Within B1WC, a Vac_{O}^{0} center (next to 1 Hf and 2 V) in TiHfV4O10 in Amm2, orthorhombic (48-site supercell) is found to have a M_tot per cell of 24 μB and a maximum local spin moment of 1.857 μB. Within mTASK, a Pb_{Nb} center in monoclinic NbLaO4 (1 out of 4) is found to have a M_tot per cell of 1 μB and a maximum local spin moment of 0.198 μB.